Crystal & Space group & System & Functional & Remark & Result \\
\hline
TaMo5Rh2 & P-4m2 & - & DFT (r2SCAN) & doubtful & electronic DOS in a window of about ±0.2 eV centered on the Fermi energy 1.091 states/eV per atom \\
HfPdCuSn & F-43m & - & BLYP & - & electronic DOS in a window of about ±0.2 eV centered on the Fermi energy 0.408 states/eV per atom; mean magnitude of the group velocity on the Fermi surface 6.155 10⁵ m/s; G_VRH 15.60 GPa; Hill-averaged Young's modulus 44.71 GPa; C11 114.6 GPa; C12 109.0 GPa \\
ordered Ta₀.₅Nb₀.₅As₀.₅P₀.₅ & Pmm2 & -3% isotropic strain within the (001) plane & DFT (r2SCAN) & - & electronic DOS in a window of about ±0.2 eV centered on the Fermi energy 0.129 states/eV per atom; E_strain 35.78 meV atom⁻¹; ⟨σ∥⟩ (tension positive) -11.54 GPa \\
VSi₂ & P6₂22 & at the lattice parameters of HfSi₂ & HISS & - & electronic DOS in a window of about ±0.2 eV centered on the Fermi energy 0.403 states/eV per atom \\
Ba₂AgMg & Amm2 & - & PBEsol+SOC & - & electronic DOS in a window of about ±0.2 eV centered on the Fermi energy 0.781 states/eV per atom \\
VRuPtAu & Pmmm & +1.5% biaxial strain in the (100) plane & r2SCAN+D3(BJ)-ATM & doubtful & electronic DOS in a window of about ±0.2 eV centered on the Fermi energy 0.742 states/eV per atom; mean magnitude of the group velocity on the Fermi surface 3.269 10⁵ m/s; spin polarization around the Fermi energy 72.65 %; largest local magnetic moment (spin contribution) 1.658 Bohr magnetons; E_strain 5.529 meV atom⁻¹; ⟨σ∥⟩ (tension positive) 3.904 GPa \\
ZrRuAuZn & Pmmm & at the lattice parameters of ZrRuRhZn & WC & - & electronic DOS in a window of about ±0.2 eV centered on the Fermi energy 0.775 states/eV per atom; mean magnitude of the group velocity on the Fermi surface 3.275 10⁵ m/s \\
RuNiZn₂ & P4/mmm & - & DFT (PBEsol) & - & electronic DOS in a window of about ±0.2 eV centered on the Fermi energy 0.955 states/eV per atom; mean magnitude of the group velocity on the Fermi surface 3.087 10⁵ m/s; G_VRH 48.17 GPa; Hill-averaged Young's modulus 133.3 GPa; C11 202.6 GPa; C12 197.2 GPa \\